Computed values

1. (101)-oriented α-cristobalite SiO2 with surface Si–H species at an areal density of 4.9 nm⁻², reaction Si-H* + aniline → Si-NHPh* + H2, 1.63 nm² surface unit cell, gas-phase pressure of 10 Pa: transition-state theory on optB88-vdW//r2SCAN+rVV10 (remark: r2SCAN+rVV10 missed its lab check on sticking probabilities) log10 of the net rate per site in s⁻¹ at 150 °C, ignoring competing reactions -16.3, log10 of the net rate per site in s⁻¹ at 250 °C, ignoring competing reactions -13.3, log10 of the net rate per site in s⁻¹ at 350 °C, ignoring competing reactions -11.2, log10 of the net rate per site in s⁻¹ at 450 °C, ignoring competing reactions -9.7
2. bare Ru(0001), reaction Ru(chd)(CO)3 → Ru(chd)(CO)2* + CO* (Ru(chd)(CO)3 = tricarbonyl(1,3-cyclohexadiene)ruthenium) at a full inhibitor layer of ethanol (bound by EtOH → C2H5O* + ½ H2; 5.7 per nm²), less one molecule per cell,, 1.57 nm² cell, gas at 10 Pa: transition-state theory on rev-vdW-DF2//r2SCAN+rVV10 (remark: not checked against measurements; from a constrained structure, not a true saddle; the inhibitors move aside, over an unknown barrier; the rate leaves out the wait in a deeper state, so may be far too fast; the top may be a constrained point on the way into the layer; with estimated vibrations) log10 of the net rate per site in s⁻¹ at 150 °C, ignoring competing reactions -11.2, log10 of the net rate per site in s⁻¹ at 250 °C, ignoring competing reactions -9.7, log10 of the net rate per site in s⁻¹ at 350 °C, ignoring competing reactions -8.7
3. NH2/NH-terminated amorphous Si3N4 (4.3 NH2/nm², 4.3 NH/nm²), reaction Ru(tmm)(CO)3 → Ru(tmm)(CO)2* + CO (Ru(tmm)(CO)3 = tricarbonyl(trimethylenemethane)ruthenium) at a full inhibitor layer of CF3COOH (bound by CF3COOH + NH2* → C2O2F3* + NH3; 3.4 per nm²), 1.16 nm² surface unit cell, gas-phase pressure of 10 Pa: transition-state theory on HSE06-D3(BJ)//r2SCAN+rVV10 (remark: not checked against measurements; its edge-sharing tetrahedra may be unusually reactive; one patch of a glass that a learned potential made; the slab has a lower form; with estimated vibrations) log10 of the net rate per site in s⁻¹ at 150 °C, ignoring competing reactions -24.5, log10 of the net rate per site in s⁻¹ at 250 °C, ignoring competing reactions -19.9, log10 of the net rate per site in s⁻¹ at 350 °C, ignoring competing reactions -16.7
4. OH-terminated amorphous Al2O3 (7.2 OH nm⁻²), reaction O-H* + SiH3Cl → O-SiH2Cl* + H2, 1.11 nm² surface unit cell, gas-phase pressure of 10 Pa: transition-state theory on HSE06-D3(BJ)//r2SCAN+rVV10 (remark: r2SCAN+rVV10 missed its lab check on sticking probabilities; a higher saddle may lie on the way; includes a surface proton's move; one patch of a glass that a learned potential made; other bonds change too; the slab has a lower form; with estimated vibrations) log10 of the net rate per site in s⁻¹ at 150 °C, ignoring competing reactions -1.5, log10 of the net rate per site in s⁻¹ at 250 °C, ignoring competing reactions -1.2, log10 of the net rate per site in s⁻¹ at 350 °C, ignoring competing reactions -1.0, log10 of the net rate per site in s⁻¹ at 450 °C, ignoring competing reactions -0.9